Compound	Space group	Method	Remark	Result
Ca2Bi2SiO4(PO4)2	P1, no. 1	r2SCAN+rVV10	the crystal is unstable	energy required to liberate one O2 molecule 0.65 eV per molecule
RuTeS	Pnma, no. 62	r2SCAN+rVV10	-	formation enthalpy -0.36 eV/atom
Sn5Si	Pm, no. 6	r2SCAN meta-GGA	-	atomic volume 33.0 A^3/atom
CdGeAs2	P-4m2, no. 115	r2SCAN+rVV10	-	net magnetization 0.00 Bohr magnetons per atom